When the intermediate in aqueous H3PO4 cleavage of the Sn-N bond of SnF3-NHSn(OH)3, a cluster model of an oxidised Sn nitride surface (3 further explicit waters, etchant at 1 mol/L, a path on which the metal first binds the new group; at this point: with the bond whole and a new group other than water on the metal) is calculated with ωB97M-V/SMD//B3LYP-D4, the Wiberg bond order between the central Sn and the leaving N is 0.48, the IAO-derived charge of the tin center is 2.07 e and the partial charge on the leaving nitrogen from intrinsic atomic orbital analysis is -0.95 e.